[ωB97X-D3(BJ)] the transition state of the gas-phase ligand exchange HfH2(CH3O)2 + AlH3 → HfH3(CH3O) + AlH2(CH3O), singlet path: imag. freq. (abs. value) = 299 cm⁻¹, Hf–Al distance for the extra bond between the two reactants = 2.82 Å, order of the additional hafnium-aluminum bond between the two reacting species from Mayer analysis = 0.31, H–Al distance for the extra bond between the two reactants = 1.67 Å, order of the additional hydrogen-aluminum bond between the two reacting species from Mayer analysis = 0.60, total Hirshfeld charge of the reactant 1 fragment = 0.14 e
[ωB97X-D3(BJ)] the transition state of the gas-phase protolysis Sn(CH3)4 + HBr → Sn(CH3)3Br + CH4, singlet path: imag. freq. (abs. value) = 1062 cm⁻¹, total Hirshfeld charge of the reactant 1 fragment = 0.28 e
[ωB97X-D3(BJ)] gas-phase protonolysis TS for TiClI3 + HCl → TiCl2I2 + HI, S = 0 pathway: imag. freq. (abs. value) = 588 cm⁻¹, total Hirshfeld charge of the reactant 1 fragment = -0.01 e
[ωB97X-D3(BJ)] transition state of the gas-phase protolysis TiCpCl3 + HI → TiCpCl2I + HCl, S = 0 pathway: imag. freq. (abs. value) = 394 cm⁻¹, total Hirshfeld charge of the reactant 1 fragment = -0.03 e
[ωB97X-D3(BJ)] transition state of the gas-phase protolysis MoH2(EtCp)2 + HI → MoH(EtCp)2I + H2, S = 0 pathway: imag. freq. (abs. value) = 622 cm⁻¹, Mo–H distance for the extra bond between the two reactants = 2.44 Å, order of the additional molybdenum-hydrogen bond between the two reacting species from Mayer analysis = 0.16, total Hirshfeld charge of the reactant 1 fragment = 0.58 e
[B3LYP-D4/C-PCM] the second transition state in the aqueous cleavage of the Sn-N bond of Sn(OH)3-NHSn(OH)3 (a cluster model of the oxidised surface of a nitride of Sn) by HF2⁻, 3 further explicit waters, etchant at 1 mol/L, a path on which the metal first binds the new group; at this point: Sn-F forms and H transfer: unsigned wavenumber of the imaginary mode = 47 cm⁻¹, forming Sn–F bond distance = 3.465 Å
[B3LYP-D4/C-PCM] third transition state in the aqueous cleavage of the Si-N bond of Si(NH2)2(OH)-NHSiH3 (a cluster model of silicon nitride) by HF with acetic acid, 3 further explicit waters, etchant at 1 mol/L, its parts already together, associative path; at this point: Si-O forms: unsigned wavenumber of the imaginary mode = 58 cm⁻¹, forming Si–O bond distance = 2.720 Å
[ωB97X-D3(BJ)] gas-phase protonolysis TS for NbF3I2 + HI → NbF2I3 + HF, S = 0 pathway: imag. freq. (abs. value) = 839 cm⁻¹, total Hirshfeld charge of the reactant 1 fragment = -0.05 e
[ωB97X-D3(BJ)] transition state of the gas-phase abstraction Ir(EtCp)(CO)2 + H → Ir(cyclo[C(CHCH3)CHCHCHCH])(CO)2 + H2, on the S = 1/2 spin surface: imag. freq. (abs. value) = 1409 cm⁻¹, total Hirshfeld charge of the reactant 1 fragment = 0.02 e, α minus β electron population on the first reactant's atoms = 0.54
[ωB97X-D3(BJ)] transition state of the gas-phase oxidative addition Ru(cod)(CO)2 + CH3CH2I → Ru(C2H5)(cod)I(CO)2, singlet path; cod: 1,5-cyclooctadiene: imag. freq. (abs. value) = 513 cm⁻¹, total Hirshfeld charge of the reactant 1 fragment = 0.01 e